DFT results

r²SCAN run on wurtzite GaN (P63mc), As on N's site next to a vacancy of N, charge +1 (remark: such values missed their lab check) finished: N 1s binding energy shift relative to defect-free bulk in the initial-state approximation (single atom 4.7 Å from the defect centre) = 0.48 eV
HSE06 run on Pt3Sb2 (Ibam), r2SCAN-relaxed structure, c < a < b finished: G/A (ballistic) across (001) = 0.330 ×10¹⁵ S/m², G/A (ballistic) across (100) = 0.271 ×10¹⁵ S/m², G/A (ballistic) across (010) = 0.299 ×10¹⁵ S/m², G/A (ballistic) across (110) = 0.303 ×10¹⁵ S/m², G/A (ballistic) across (101) = 0.308 ×10¹⁵ S/m², G/A (ballistic) across (011) = 0.329 ×10¹⁵ S/m²
DD-RSH-CAM run on aluminum antimonide (AlSb), Zn_i (remark: a charge may not be stable; a lower state may be missing; this method missed its lab check) finished: maximum stable charge state = 2 e
r²SCAN run on N on O's site in amorphous In-Ga-Zn oxide (In:Ga:Zn = 10:1:1), mean over sites, Fermi level at the conduction band minimum, against ½N2 and ½O2 (remark: a learned potential made the glass; not checked against measurements, and a related check on crystals missed) finished: formation energy of the defect in the +1 charge state = 5.00 eV, formation energy of the defect in the -1 charge state = 4.50 eV
rev-vdW-DF2 run on the reaction H2* → 2 H* on Ru(0001) precovered with 5.9 C2H5 per nm², 1.02 nm² cell (remark: not checked against measurements; a stray imaginary mode, so a lower structure may lie near; an adsorbed state may be short-lived) finished: ΔE_rxn (species adsorbed separately) = -1.10 eV
r2SCAN+rVV10 run on wurtzite-phase Al0.67Sc0.33N(0001) capacitor with RuO2-terminated SrRuO3(001) top and bottom electrodes shorted together, 8 cation planes thick, ordered alloy with zigzag chains of the rarer cation, cubic perovskite SrRuO3 strained to fit the film, single domain, planes counted from the interface that the polarization points away from (remark: not checked against measurements; the electrode is strained by up to 6.2%; an electrode reconstructed; an interface reacted) finished: out-of-plane polar cation–anion displacement in cation layer 7 = 0.44 Å, out-of-plane polar cation–anion displacement in cation layer 8 = 0.24 Å
rev-vdW-DF2 run on reaction Ti(CH3CH(CH2)CH3)(N(CH3)2)2Cl* → Ti(N(CH3)2)2Cl* + CH3CH(CH2)CH3* on Al-terminated γ-TiAl(110) (remark: this method missed its lab check; the program warned about an electronic state) finished: activation energy from the adsorbed reactant = 0.48 eV
HSE06 run on beta-silicon nitride, Si_N–V_N pair, charge +1, spin 1/2, on the N site with 3 Si at a mean 1.73 Å and the N site with 3 Si at a mean 1.74 Å, about C1 symmetry, nucleus: Si with 3 N at 1.73 to 1.74 Å, 3.02 Å from the atom with the most spin finished: net spin within the atom's Voronoi cell = 0.205 electrons, s-projected spin magnetization within the atom's PAW sphere = 0.033 electrons, local p-channel spin population (PAW-sphere projection) = 0.068 electrons, d contribution to the site's PAW-sphere spin magnetisation = 0.010 electrons
optB88-vdW//rev-vdW-DF2 run on Ru(PF3)2(ads) → Ru(PF3)(ads) + PF3(ads) on RuAl(100) with Al termination (remark: this method puts whole depositions too far uphill; an adsorbate has partly split) finished: ΔE_rxn (species adsorbed separately) = 0.32 eV
r²SCAN run on polar orthorhombic (Pca21) Hf0.5Zr0.5O2 with Mg on 3.12% of the cation sites and compensating vacancies on 1.56% of the O sites, stress-free, one quasi-random Zr16Hf15MgO63 cell (remark: not checked against measurements) finished: orientationally averaged ε∞ = 4.80
r2SCAN-D4//ωB97X-D3(BJ) run on gas-phase dissociation B(CH2tBu)Cl2 → B(CH2tBu)Cl + Cl (remark: not checked against measurements) finished: BDE(0 K) = 4.99 eV
RPBE on r2SCAN geometries run on Ta4N3 (I4/mmm), Ni on Ta's site, an ordered alloy, the lowest of the inequivalent sites (remark: not checked against measurements) finished: Ni impurity formation energy, referenced to bulk Ni and bulk Ta = 1.21 eV
B2GP-PLYP-D3(BJ)//ωB97X-D3(BJ) run on the gas-phase ion-pair formation e⁻ + CH3CCl3 → CH3CCl2⁺ + Cl⁻ + e⁻, parent molecule: 1,1,1-trichloroethane (remark: not checked against measurements) finished: thermodynamic threshold (T = 0 K) = 7.15 eV
r²SCAN run on palladium silicide (Pd2Si) (P-62m), free-standing (0001) nanofilm (thickness 0.9 nm), [11-20] transport at 300 K, slab of 5 atomic layers, each face cut at a mixed Pd–Si layer 1.75 Å above the next such layer (remark: not checked against measurements) finished: conductance per unit width in the ballistic limit = 3.69 G₀/nm, ballistic Landauer conductance per cross-sectional area G/A = 0.320 ×10¹⁵ S/m², ballistic conductance per unit area normalised by its bulk value = 0.894, σ/σ_bulk in the constant relaxation time approximation with τ = τ_bulk = 0.860
HSE06 run on oxygen vacancy in amorphous In–Ga–O (In:Ga = 1:1), 180-atom supercell, sample 2 (remark: a learned potential made the glass; not checked against measurements; corrected for the glass's own relaxation) finished: effective long-range hopping barrier with the deepest site as energy zero, charge +2 = 1.20 eV
r2SCAN + T-matrix and Boltzmann transport run on wurtzite BeO (P63mc), Hf on Be's site, charge +2, no free-carrier scattering, 1e20 defects/cm³, averaged over directions (remark: this method missed its lab check on dopants that give free carriers; the defect's scattering is probably a little low; rough, as an atom is too loosely held to be harmonic) finished: κL reduction at 300 K = 66 %, increase in inverse thermal conductivity at 300 K = 5.5 m K/kW